DFT results

Compound, Symmetry, Method, Theoretical density [g/cc], Energy relative to competing phases [meV per atom], Cohesive energy [eV atom⁻¹], Electronic DOS g(EF) [per eV per atom]
cubic Cs₄Ge₁₁Si₁₂, No. 223, r²SCAN+rVV10, 4.56, 93, 3.92, 0.40
hexagonal TaAs, No. 187, r2SCAN, 12.24, -53, 6.05, 0.14